First-principles data

DFT (r2SCAN) gives Cs6Au3Hg (space group P21/m) an energy width of the hyperbolic regime of 0.00 eV, a chroma C* of 12.4, a lightness index L* of 41, an a* of 11, a b* value of 5 and a lowest plasma energy ħω_p over all polarisations of 0.70 eV.

DFT (r2SCAN) gives Sr₅Ti₅O₁₃ (space group No. 2) an energy width of the hyperbolic regime of 0.00 eV, a chroma C* of 11, a lightness index L* of 42, an a* of -1, a b* value of -11 and a lowest plasma energy ħω_p over all polarisations of 1.00 eV.

DFT (r2SCAN) gives PaPt₂Al (space group No. 194) an energy width of the hyperbolic regime of 0.00 eV, a chroma C* of 7, a lightness index L* of 72.1, an a* of 2, a b* value of 6 and a lowest plasma energy ħω_p over all polarisations of 3.30 eV.

r2SCAN+rVV10 predicts that Au₄InSb₃ (space group No. 187) has an energy width of the hyperbolic regime of 0.00 eV, a chroma C* of 4, a lightness index L* of 88, an a* of -1, a b* value of 3 and a lowest plasma energy ħω_p over all polarisations of 5.32 eV.

r2SCAN+rVV10 gives PbHgS (space group No. 67) an energy width of the hyperbolic regime of 0.00 eV, a chroma C* of 5, a lightness index L* of 70.3, an a* of 4, a b* value of -3 and a lowest plasma energy ħω_p over all polarisations of 2.35 eV.

r2SCAN+D4 predicts that Sb2Se (space group P-3m1) has an energy width of the hyperbolic regime of 0.00 eV, a chroma C* of 2, a lightness index L* of 82, an a* of -1, a b* value of -2 and an integrated solar absorptance A_sol of an optically flat surface of 44 %.

DFT (r2SCAN) predicts that Mn₃FeAl₄ (space group No. 123) has an energy width of the hyperbolic regime of 0.00 eV, a chroma C* of 4, a lightness index L* of 76, an a* of 2, a b* value of 3 and a lowest plasma energy ħω_p over all polarisations of 3.25 eV.

DFT (r2SCAN) predicts that NiZr2N2 (space group I4/mmm) has an energy width of the hyperbolic regime of 0.00 eV, a chroma C* of 3, a lightness index L* of 66.1, an a* of 0.00, a b* value of 3 and a lowest plasma energy ħω_p over all polarisations of 3.54 eV.

DFT (r2SCAN) predicts that Hf₆Sn₂O (space group No. 128) has an energy width of the hyperbolic regime of 0.00 eV, a chroma C* of 7, a lightness index L* of 77.4, an a* of 5, a b* value of 5 and a lowest plasma energy ħω_p over all polarisations of 2.36 eV.

DFT (r2SCAN) predicts that CaZn (space group No. 63) has an energy width of the hyperbolic regime of 0.00 eV, a chroma C* of 6, a lightness index L* of 88, an a* of 0.00, a b* value of 5 and a lowest plasma energy ħω_p over all polarisations of 3.72 eV.

DFT (r2SCAN) predicts that HfCu (space group No. 129) has an energy width of the hyperbolic regime of 0.00 eV, a chroma C* of 5, a lightness index L* of 78, an a* of 0.00, a b* value of -5 and a lowest plasma energy ħω_p over all polarisations of 3.87 eV.

DFT (r2SCAN) predicts that Zr4CuAl (space group I422) has an energy width of the hyperbolic regime of 0.00 eV, a chroma C* of 2, a lightness index L* of 82, an a* of -1, a b* value of 2 and a lowest plasma energy ħω_p over all polarisations of 2.20 eV.

r2SCAN+rVV10 gives Pd₅Pt₂ (space group No. 12) an energy width of the hyperbolic regime of 0.00 eV, a chroma C* of 4, a lightness index L* of 89, an a* of 1, a b* value of 4 and a lowest plasma energy ħω_p over all polarisations of 5.79 eV.

DFT (r2SCAN) gives TiNbCu (space group No. 129) an energy width of the hyperbolic regime of 0.00 eV, a chroma C* of 4, a lightness index L* of 81, an a* of 4, a b* value of 2 and a lowest plasma energy ħω_p over all polarisations of 3.65 eV.

DFT (r2SCAN) gives Ag₃ZnIn (space group No. 2) an energy width of the hyperbolic regime of 0.00 eV, a chroma C* of 1, a lightness index L* of 88, an a* of 1, a b* value of 0.0 and a lowest plasma energy ħω_p over all polarisations of 5.75 eV.

r2SCAN+rVV10 gives Zr₄Al₂S (space group No. 38) an energy width of the hyperbolic regime of 0.03 eV, a chroma C* of 2, a lightness index L* of 75, an a* of 1, a b* value of 2 and a lowest plasma energy ħω_p over all polarisations of 1.37 eV.